r²SCAN run on rocksalt MnSe finished: elastic constant (C11) = 132 GPa, elastic constant (C12) = 42.6 GPa, elastic constant (C44) = 38.6 GPa
r²SCAN run on MgZr3Zn4 (space group I4/mmm) finished: resistivity times mean free path along worst axis = 37.3 ×10⁻¹⁶ Ω m²
r2SCAN+U run on Sr12Fe8O27 (space group P-1) finished: formation energy = -2.44 eV/atom
r²SCAN run on VWRuPt (space group Pmmm) finished: volume = 14.3 Å³/atom
r2SCAN+rVV10 run on Cs3Zr2P5S18 (space group Cc) finished: formation energy = -0.95 eV/atom
r²SCAN run on CuPt2RhO6 (space group Cmmm) finished: shear modulus = 46.8 GPa, Young's modulus = 131 GPa, Poisson ratio = 0.40, density = 9.77 g/cm³, hydrostatic bulk modulus = 210 GPa, universal anisotropy index = 15
r²SCAN run on Ni7AlAs2 (space group I4/mmm) finished: mean Bader basin volume (Ni) = 12.4 Å³, mean Bader basin volume (Al) = 5.2 Å³, mean Bader basin volume (As) = 15.3 Å³
r2SCAN+rVV10 run on Sr2Pd4Bi3Sb (space group P-4m2) finished: formation energy = -0.67 eV/atom
r²SCAN run on LaNiIrGe2 (space group I-4m2) finished: permittivity at 633 nm (ε1) = 5.7, permittivity at 633 nm (ε2) = 15
r²SCAN run on Hf2PdPt (space group Amm2) finished: resistivity times mean free path along worst axis = 20.5 ×10⁻¹⁶ Ω m²
GW (G₀W₀@r2SCAN) run on CsAs4F13 (space group I-4) finished: calculated band gap = 9.19 eV
r²SCAN run on Hf3Co2In3 (space group P-62m) finished: states at Fermi level with spin-orbit coupling = 0.46 per eV per atom
r²SCAN run on Zr3PtS (space group Cmcm) finished: reflectance (450 nm) = 48 %, reflectance (550 nm) = 57 %, reflectance (633 nm) = 58 %, reflectance (650 nm) = 58 %
r2SCAN+U+rVV10 shifted to the HSE06 gap run on CdMn3I8 (space group R-3m) finished: refractive index at 589 nm (across c) = 2.30, refractive index at 589 nm (along c) = 2.23
r²SCAN run on SrPdGa2Ge (space group Imm2) finished: unscreened plasma energy of free electrons = 4.79 eV, least unscreened plasma energy over polarisations = 4.63 eV, lowest plasmon = 13.56 eV, sunlight absorbed by an opaque piece = 45 %, daylight through a 10 nm film = 22 %, width of hyperbolic range = 0.00 eV
r²SCAN run on TiIr (space group Cmcm) finished: plasma frequency = 3.70 eV, rms Fermi velocity = 3.25 ×10⁵ m/s, resistivity times mean free path = 14.5 ×10⁻¹⁶ Ω m², lowest plasma frequency = 3.35 eV, highest plasma frequency = 4.05 eV, resistivity times mean free path along best axis = 10.8 ×10⁻¹⁶ Ω m²
r²SCAN run on NaAcNbN3 (space group C2/c) finished: calculated least direct gap = 1.34 eV, calculated band gap with spin-orbit coupling = 1.21 eV
r2SCAN+rVV10 run on Sr2SnTe3 (space group Immm) finished: shear modulus = 22.8 GPa, Young's modulus = 57.4 GPa, Poisson ratio = 0.26, density = 5.27 g/cm³, hydrostatic bulk modulus = 39.3 GPa, universal anisotropy index = 1.9
r²SCAN run on NaBaScF6 (space group P-31c) finished: mean Bader basin volume (Na) = 7.9 Å³, mean Bader basin volume (Ba) = 26.7 Å³, mean Bader basin volume (Sc) = 8.1 Å³, mean Bader basin volume (F) = 17.8 Å³
r2SCAN+rVV10 run on C14H8Cl3N3O5Pb (space group P-1) finished: electrons per atom (filled shells, Pb 6s) = 1.9, band centre from the valence band top (filled shells, Pb 6s) = -4.93 eV, electrons per atom (filled shells, Pb 6p) = 1.0, band centre from the valence band top (filled shells, Pb 6p) = -3.27 eV, electrons per atom (filled shells, C 2p) = 2.7, band centre from the valence band top (filled shells, C 2p) = -5.06 eV
HSE06 run on LaY3S4 (space group Pm-3m) finished: calculated band gap = 0.00 eV
r2SCAN+rVV10 run on C20H24Cl4N2O4Pd (space group P-1) finished: distance to the next valence band = 0.01 eV
r2SCAN+rVV10 shifted to the HSE06 gap run on BaZrBr6 (space group C2/m) finished: refractive index at 589 nm (along b) = 2.04, refractive index at 589 nm (perpendicular to the ab plane) = 2.06, refractive index at 589 nm (along a) = 2.09
r2SCAN+rVV10 run on Tl3U3ZrS8 (space group R-3m) finished: states at the Fermi level = 0.18 per eV per atom
r2SCAN+rVV10 shifted to the HSE06 gap run on RbGdBeS3 (space group Cmcm) finished: refractive index at long wavelengths = 2.13, electronic permittivity = 4.55, refractive index at 589 nm = 2.22, birefringence at long wavelengths = 0.116, birefringence at 589 nm = 0.139, Abbe number = 18
r²SCAN run on SrTcO3 (space group Pm-3m) finished: shear modulus = 95.9 GPa, Young's modulus = 246 GPa, Poisson ratio = 0.28, density = 6.24 g/cm³, hydrostatic bulk modulus = 191 GPa, universal anisotropy index = 0.25
r²SCAN run on CaIrZn (space group C2/m) finished: mean Bader charge (Ca) = 1.39 e, mean Bader charge (Ir) = -1.39 e, mean Bader charge (Zn) = 0.00 e
r²SCAN run on Ca6Sn2ON (space group Fm-3m) finished: colour CIELAB (L*) = 60, colour CIELAB (a*) = -3, colour CIELAB (b*) = -3, colour CIELAB (C*) = 4
r2SCAN+U run on SrMo(BO3)2 (space group R-3) finished: magnetic moment = 0.20 μB/atom
r²SCAN run on Zn2Ti2SnO7 (space group Cmc21) finished: quadrupole coupling size (Ti) = 18.6 MHz, highest NQR line (Ti) = 3.97 MHz, field gradient Vzz (Sn) = -16.0 ×10²¹ V/m², field gradient's asymmetry (Sn) = 0.27
r²SCAN run on Y2GaAl (space group P2_1/m) finished: electrons per atom (filled shells, Y 4d) = 1.9, band centre from the Fermi level (filled shells, Y 4d) = -1.41 eV, electrons per atom (filled shells, Ga 4s) = 1.1, band centre from the Fermi level (filled shells, Ga 4s) = -6.25 eV, electrons per atom (filled shells, Ga 4p) = 2.5, band centre from the Fermi level (filled shells, Ga 4p) = -1.79 eV
r²SCAN run on Y3Pd13B2 (space group P6/mmm) finished: absorption of a small sphere in water (400 to 700 nm) = 17 μm²/μm³, absorption of a small sphere in water (700 to 1350 nm) = 4.5 μm²/μm³